1. solid Tb(bipy)(hfac)3, molecular crystal, space group P-1, 4 formula units per primitive cell, an ordered model of a disordered crystal: r2SCAN-D4//rev-vdW-DF2 (remark: the same calculation in rev-vdW-DF2 missed its lab check on differences between like compounds) static-lattice sublimation energy 161.6 kJ mol⁻¹, subl. enthalpy (298 K, ΔE_static − 2RT approximation) 156.6 kJ mol⁻¹, D4 London dispersion contribution to the sublimation energy (no vibrations) 105.2 kJ mol⁻¹